According to r2SCAN+rVV10, F4 Pd1 (Cmce, no. 64) has a calculated band gap of 0.0 eV.

At the HSE06 hybrid DFT level, Cs2SbICl6 (Fm-3m) shows a calculated band gap of 0.6 eV.

At the HSE06 hybrid DFT level, Cu1 Sc1 Se3 Sr1 (Cmcm, no. 63) shows a calculated band gap of 1.5 eV.

At the r2SCAN+D4 level, Cl5 O1 P1 (R3m, no. 160) shows a calculated band gap of 3.2 eV.

According to GW (G₀W₀@HSE06), K1 Na1 O1 (Cmcm, no. 63) has a calculated band gap of 4.1 eV.

According to r2SCAN meta-GGA, Mn1 O6 Sr2 W1 (P2<sub>1</sub>/c, no. 14) has a calculated band gap of 1.5 eV.

According to r2SCAN+rVV10, K1 S5 Ta1 (C222<sub>1</sub>, no. 20) has a calculated band gap of 0.6 eV.

At the HSE06 hybrid DFT level, As1 In3 S4 Zn1 (P1, no. 1) shows a calculated band gap of 2.1 eV.